{"formula": "diamond cubic Si", "case": "substitutional Be impurity (Be_Si), N↑ − N↓ equivalent to 0 μB at q = 0 and 1 μB at q = -1", "xc": "hybrid DFT (HSE06)", "remark": "the spin is unsure; depends on the cell's size; such values missed their lab check", "PL band width W(0 K) for electron capture by the 0 state [eV]": 0.03, "emission linewidth at 0 K for hole capture by the -1 charge state [eV]": 0.01}
{"formula": "α-quartz SiO2", "sg": "P3221", "case": "C on O's site, net spin 1 μB at charge +1 and 2 μB at charge 0, in a metastable form at charge +1", "xc": "DD-r2SCAN", "remark": "one charge is never the lowest (negative U)", "mass-weighted atomic displacement between the relaxed +1 and 0 charge states [amu^½ Å]": 2.11, "maximum atomic displacement between charge states +1 and 0 [Å]": 0.21}
{"formula": "iron cluster (n = 4) on a monolayer MoS2 support", "case": "most favorable adsorption geometry found, cluster unreacted with the surface", "xc": "HSE06+D3(BJ)//r2SCAN+rVV10", "remark": "the same calculation in r2SCAN+rVV10 missed its lab check", "energy gain per atom on clustering of isolated adatoms (positive if clustering is favourable) [eV]": 0.63, "E_bind per atom, free-atom reference (positive = stable) [eV]": 1.81}
{"formula": "bare Ru(0001)", "case": "reaction HfCp(NMe2)3 → C11H22HfN3* + H* (by C-H scission; HfCp(NMe2)3 = (cyclopentadienyl)tris(dimethylamido)hafnium) at a full inhibitor layer of trimethoxy(propyl)silane (bound by Si(nPr)(OMe)3 → SiC6H15O3* + ½ H2; 1.9 per nm²), less one molecule per cell,, 1.57 nm² cell", "xc": "optB88-vdW//r2SCAN+rVV10", "remark": "not checked against measurements", "E_TS relative to the separated reactants [eV]": -1.19, "activation barrier relative to the adsorbed state [eV]": 0.59, "E_TS(inhibited) − E_TS(uninhibited), each at its best site [eV]": 0.98, "ΔE, separated reactants → adsorbed products [eV]": -1.94}
{"formula": "gaseous InMe(OPh)", "case": "name: methyl(phenoxo)indium", "xc": "ωB97M-V//ωB97X-D3(BJ)", "remark": "not checked against measurements", "adiabatic electron affinity E_ea [eV]": 2.23}
{"formula": "CH2CN* → CH2* + CN* on Ni-terminated δ-Ni2Si(100) (lattice parameters b < a < c)", "xc": "rev-vdW-DF2", "remark": "not checked against measurements", "reaction energy with each species adsorbed separately [eV]": 0.38}
{"formula": "gaseous 1-methylcyclopentadiene (MeCpH)", "case": "C atom (bonded to H and 2 C; C-C 1.35 to 1.50 Å), isolated molecule", "xc": "r2SCAN ΔSCF on r2SCAN+rVV10 geometries", "C 1s binding energy (referenced to the vacuum level, calibrated to one measured line) [eV]": 289.71, "shift in C 1s core ionisation energy relative to carbon attached to 4 H in CH4 gas [eV]": -1.13, "C 1s BE shift, initial-state part (reference: C bonded to 4 H in gas-phase CH4) [eV]": 0.34, "C 1s final-state shift (screening part only) vs. C bonded to 4 H in CH4(g) [eV]": -1.47}
{"formula": "the reaction TaBr2* + H* → TaBr* + HBr* on N-terminated ε-TaN(10-11)", "xc": "harmonic transition-state theory on r2SCAN+rVV10//rev-vdW-DF2", "remark": "the same calculation in rev-vdW-DF2 missed its lab check on barriers; only an estimate, as no saddle converged", "log10 of the forward rate constant in s⁻¹ at 200 °C, per site at unit coverages": -20.8, "log10 of the forward rate constant in s⁻¹ at 300 °C, per site at unit coverages": -14.6, "log10 of the forward rate constant in s⁻¹ at 400 °C, per site at unit coverages": -10.3, "log10 of the reverse rate coefficient in s⁻¹ per surface site at 300 °C, for unit coverages of the reacting species": 6.5}
{"formula": "zinc-blende GaAs", "sg": "F-43m", "case": "Ag on Ga's site, charge -2, no free-carrier scattering, 1e20 defects/cm³", "xc": "PBEsol (partly with r2SCAN force constants) + T-matrix and Boltzmann transport", "remark": "the same calculation in r2SCAN missed its lab check on dopants that give free carriers; the defect's scattering is probably a little low", "average phonon-defect scattering rate at 0.5 THz [ns⁻¹]": 0.046, "average phonon-defect scattering rate at 1 THz [ns⁻¹]": 1.8, "average phonon-defect scattering rate at 1.5 THz [ns⁻¹]": 130, "average phonon-defect scattering rate at 2 THz [ns⁻¹]": 55, "average phonon-defect scattering rate at 3 THz [ns⁻¹]": 55, "average phonon-defect scattering rate at 4 THz [ns⁻¹]": 7.3}
{"formula": "amorphous HfO2 surface with OH at an areal density of 6.7 nm⁻²", "case": "O atom (bonded to C, and to Hf of the surface) of intact adsorbed benzaldehyde, surface coverage 0.84 nm⁻²", "xc": "PBEsol ΔSCF on r2SCAN+rVV10 geometries", "remark": "not checked against measurements; one small patch, and a learned potential made the glass", "core-level O 1s binding-energy shift (relative to O bonded to C in gaseous benzaldehyde) [eV]": -0.40}
{"formula": "substitutional B at a lattice site 0.7 Å below the stepped Mo(321) surface", "xc": "r2SCAN+rVV10 on rescaled rev-vdW-DF2 geometries", "remark": "the same calculation in rev-vdW-DF2 missed its lab check on pure metals", "ΔE_sub (B from BH3(g) − 3/2 H2(g), Mo to Mo(s)) [eV]": -0.40, "seg. energy (ref. like site at depth 4.0 Å, negative favors this site) [eV]": -1.54}
{"formula": "tetragonal (P42/nmc) ZrO2 with Y on 12.5% of the cation sites and Ta on 12.5% of the cation sites", "case": "stress-free, one quasi-random Zr24Y4Ta4O64 cell", "xc": "DFT-PBEsol", "remark": "the same calculation in r2SCAN+rVV10 missed its lab check", "direction-averaged clamped-strain static permittivity": 37.8, "smallest principal component of the clamped static dielectric tensor": 25.5, "intermediate principal component of the static permittivity tensor (clamped)": 43.4, "maximum principal value of the clamped static dielectric tensor (constant strain)": 44.4}